Formula  Symmetry  System  Theory  Remark  Formation energy [eV]
Hf<sub>3</sub>As<sub>2</sub>S<sub>3</sub>  P-62m  neutral V<sub>As</sub>, 24-atom supercell, elemental reference states  DFT (PBE)  doubtful: it includes the strain energy of another functional's geometry  1.5
Zr<sub>2</sub>Ga  I4/mcm  neutral Zr<sub>Ga</sub>, 24-atom supercell, Zr-rich conditions  SevenNet-l3i5 (machine-learned potential)  -  1.0
Sn<sub>2</sub>SSe<sub>3</sub>  P3m1  neutral Se<sub>Sn</sub> (next to 6 Se), 24-atom supercell, elemental reference states  revPBE+D3(BJ)  doubtful: it includes the strain energy of another functional's geometry  1.5
TiSi (titanium monosilicide)  Cmmm  neutral V<sub>Ti</sub>, 32-atom supercell, Ti-rich conditions  DFT (r2SCAN)  -  1.6
CsHgF3  P4/mmm  neutral Hg vacancy, under -1.2% of biaxial strain in the (001) plane, 30-atom cell, from the pure elements  DFT-LDA  -  4.2
ZrS<sub>2</sub> (zirconium(IV) sulfide)  -  neutral V<sub>S</sub> in a sheet, 36-atom supercell, S-rich conditions  SevenNet-0+D3(BJ) (machine-learned potential)  -  2.3
Ge<sub>3</sub>Si  R-3m  neutral Ge<sub>Si</sub>, 72-atom supercell, Si-rich conditions  DFT (PBE)  -  -0.1
B-Ta2O5  C2/c  neutral O vacancy (site 1 of 3), 28-atom cell, Ta-rich  DFT (PBEsol)  -  2.5